Simulation summary

Compound	Space group	System	Functional	Remark	Result
Ru (ruthenium)	P6_3/mmc	Nb on Ru's site at the top of the slip by 1/3[1-100] on (0001)	PBEsol on r²SCAN geometries	not checked against measurements	E_seg at the site nearest the fault plane, negative for binding -0.353 eV
Ga substituting for one Co atom at a depth of 0.1 Å in Co/Si-terminated CoSi(100)	-	-	rev-vdW-DF2	this method missed its lab check on pure metals	E_seg (vs. equivalent site 4.3 Å deep, negative when this site is preferred) -2.20 eV
SiC (silicon carbide)	F-43m	B on C's site at the extrinsic stacking fault on (111), charge -1	HSE06 on r²SCAN geometries	not checked against measurements	dopant segregation energy at the site closest to the fault plane, taken from the side of the polar fault with the lower dopant energy, negative values meaning segregation is favored 0.089 eV; dopant segregation energy at the most favorable site near the fault, taken from the side of the polar fault with the lower dopant energy, negative values meaning segregation is favored -0.037 eV
GaN (gallium nitride)	F-43m	Cd on Ga's site at the intrinsic stacking fault on (111), charge -1	PBEsol on r²SCAN geometries	not checked against measurements	dopant segregation energy at the site closest to the fault plane, taken from the side of the polar fault with the lower dopant energy, negative values meaning segregation is favored 0.102 eV; dopant segregation energy at the most favorable site near the fault, taken from the side of the polar fault with the lower dopant energy, negative values meaning segregation is favored -0.005 eV
Sn_Rh in the outermost atomic layer of Rh(110)	-	-	RPBE on rescaled rev-vdW-DF2 geometries	the same calculation in rev-vdW-DF2 missed its lab check on pure metals; reference state: run without spin, though it may be magnetic	E_seg (vs. equivalent site 5.2 Å deep, negative when this site is preferred) -1.55 eV
Cu	Fm-3m	Sb on Cu's site at the top of the slip by 1/2[1-10] on (110)	r²SCAN	not checked against measurements	E_seg at the site nearest the fault plane, negative for binding -0.246 eV
Si (silicon)	Fd-3m	interstitial Au at the extrinsic stacking fault on (111), charge +1	PBEsol on rescaled r²SCAN geometries (VASP)	not checked against measurements	minimum segregation energy over sites in or beside the fault (negative for attraction) -0.133 eV
B_Ta defect 1.2 Å beneath the Si-terminated (10-12) surface of TaSi2	-	B relaxes off the site	RPBE on rescaled rev-vdW-DF2 geometries	the same calculation in rev-vdW-DF2 missed its lab check on pure metals; metastable, as the impurity lies over 1 eV lower away from the site; reference state: metastable, as the impurity lies lower away from the site	E_seg (vs. equivalent site 4.2 Å deep, negative when this site is preferred) -1.26 eV
GaP (gallium phosphide)	F-43m	Ge on P's site at the intrinsic stacking fault on (111), charge -1	PBEsol on rescaled r²SCAN geometries (VASP)	not checked against measurements; uncertain by about 0.005 eV from the potential step across the fault	dopant segregation energy at the site closest to the fault plane, taken from the side of the polar fault with the lower dopant energy, negative values meaning segregation is favored 0.002 eV; dopant segregation energy at the most favorable site near the fault, taken from the side of the polar fault with the lower dopant energy, negative values meaning segregation is favored -0.004 eV